Computed values

When a neutral H interstitial in BaPt3Cu2 in P6/mmm (36-atom cell) is calculated with r²SCAN, the near-Fermi-level density of states (DOS, window half-width ≈ 0.4 eV) is 0.446 states/eV per atom. When a neutral Au-on-Zr antisite in HfZrAuAg in P4mm (32-atom cell) is calculated with OFR2, the near-Fermi-level density of states (DOS, window half-width ≈ 0.4 eV) is 0.569 states/eV per atom. We ran HISS on tetragonal ScFeCo2C in P4/mmm, #123 and found that its near-Fermi-level density of states (DOS, window half-width ≈ 0.4 eV) is 0.154 states/eV per atom, its spin polarisation near the Fermi level is -22.52 % and its largest on-site spin moment is 2.607 Bohr magnetons. When a vanadium substitutional on niobium (site 1 of 3) in trigonal Ta5Nb3C2N2 in P3m1, #156 (substituted fraction x = 1/12) is calculated with r²SCAN, the near-Fermi-level density of states (DOS, window half-width ≈ 0.4 eV) is 0.380 states/eV per atom. When triclinic Hf3Ta2NbC6 in P-1, #2 is calculated with rev-vdW-DF2, the near-Fermi-level density of states (DOS, window half-width ≈ 0.4 eV) is 0.276 states/eV per atom. When neutral V_Zn (12-fold site) in triclinic ScCu2Zn10 in P-1, #2 (supercell of 26 atoms) is calculated with r²SCAN, the near-Fermi-level density of states (DOS, window half-width ≈ 0.4 eV) is 0.366 states/eV per atom. We ran vdW-DF-cx on MgPt4Zn2Ge in P4/mmm and found that its near-Fermi-level density of states (DOS, window half-width ≈ 0.4 eV) is 0.296 states/eV per atom. We ran SCAN+rVV10 on monoclinic Ti6C3O2 in C2/m, #12 and found that its near-Fermi-level density of states (DOS, window half-width ≈ 0.4 eV) is 0.361 states/eV per atom. When neutral Y_i in hexagonal YCuSi in P63/mmc, #194 (supercell of 24 atoms) is calculated with GGA-PBEsol, the near-Fermi-level density of states (DOS, window half-width ≈ 0.4 eV) is 0.477 states/eV per atom. We ran HSE12s on F_O in orthorhombic La5Si3O in Fmmm, #69 (substituted fraction x = 1/4) (remark: doubtful: the cells may differ in a second way, such as a distortion that only some of them made, so their differences needn't come from the stated change) and found that its near-Fermi-level density of states (DOS, window half-width ≈ 0.4 eV) is 0.686 states/eV per atom. We ran GGA-PBEsol on a neutral Rh vacancy (site 1 of 2) in TaRu2RhAl2 in P4mm (48-atom cell) and found that its near-Fermi-level density of states (DOS, window half-width ≈ 0.4 eV) is 0.586 states/eV per atom. When neutral Ag_Au (site 1 of 2) in tetragonal Ba8Au5Ag in I-4, #82 (supercell of 28 atoms) is calculated with r²SCAN, the near-Fermi-level density of states (DOS, window half-width ≈ 0.4 eV) is 0.795 states/eV per atom. When tetragonal W5GeSi9 in I4mm, #107 is calculated with HSEsol, the near-Fermi-level density of states (DOS, window half-width ≈ 0.4 eV) is 0.070 states/eV per atom. When neutral V_N in tetragonal Mo2CrPtN in P4/mmm, #123 (supercell of 30 atoms) is calculated with GGA-PBEsol, the near-Fermi-level density of states (DOS, window half-width ≈ 0.4 eV) is 0.915 states/eV per atom, the spin polarisation near the Fermi level is -1.10 %, the net spin magnetization integrated over the cell is 3.33 Bohr magnetons and the largest on-site spin moment is 0.989 Bohr magnetons. When tetragonal FeNi4Zn3 in P4/mmm, #123 is calculated with GGA-PBEsol, the near-Fermi-level density of states (DOS, window half-width ≈ 0.4 eV) is 0.563 states/eV per atom, the spin polarisation near the Fermi level is -23.33 %, the VRH shear modulus G is 75.66 GPa, the VRH-averaged elastic modulus E is 199.0 GPa, the elastic constant C11 is 281.7 GPa and the elastic constant C12 is 91.13 GPa. We ran HISS on a neutral Sn vacancy in La3Y2Sn3 in P63/mcm (32-atom cell) and found that its near-Fermi-level density of states (DOS, window half-width ≈ 0.4 eV) is 0.717 states/eV per atom. When orthorhombic Nb6Zr2VCr3 in Cmmm, #65 is calculated with GGA-PBEsol, the near-Fermi-level density of states (DOS, window half-width ≈ 0.4 eV) is 1.236 states/eV per atom, the VRH shear modulus G is 25.78 GPa, the VRH-averaged elastic modulus E is 73.53 GPa, the highest Gamma-point phonon wavenumber of the calculated cell is 262.4 cm⁻¹, the formation energy referenced to the P4/mmm phases of Nb2VCr and Nb2ZrCr is 37.30 meV per atom and the Hill-averaged Poisson ratio is 0.426. We ran GAM on Se_Te (site 3 of 8) in trigonal HfZr2PtTe8 in P3m1, #156 (substituted fraction x = 1/32) and found that its near-Fermi-level density of states (DOS, window half-width ≈ 0.4 eV) is 0.282 states/eV per atom. When Hf3Pd3Zn2 in P63/mcm is calculated with r2SCAN+rVV10+SOC, the near-Fermi-level density of states (DOS, window half-width ≈ 0.4 eV) is 0.592 states/eV per atom. We ran WC on tetragonal WMo2Cr in P4mm, #99 and found that its near-Fermi-level density of states (DOS, window half-width ≈ 0.4 eV) is 0.680 states/eV per atom. When Y_In (6-fold site) in trigonal Ni2In3 in P-3m1, #164 (doped with 5.56% yttrium) is calculated with WC, the near-Fermi-level density of states (DOS, window half-width ≈ 0.4 eV) is 0.360 states/eV per atom. We ran GGA-PBEsol on a neutral La-on-Pd antisite (5-fold site) in La2Pd3AlSi4 in P-4m2 (30-atom cell) and found that its near-Fermi-level density of states (DOS, window half-width ≈ 0.4 eV) is 0.411 states/eV per atom. We ran r2SCAN+rVV10 on Ge_Cd in B1 cadmium monoxide (substituted fraction x = 1/16) and found that its near-Fermi-level density of states (DOS, window half-width ≈ 0.4 eV) is 0.061 states/eV per atom. When Au4Sn in I4/m is calculated with HISS, the near-Fermi-level density of states (DOS, window half-width ≈ 0.4 eV) is 0.230 states/eV per atom.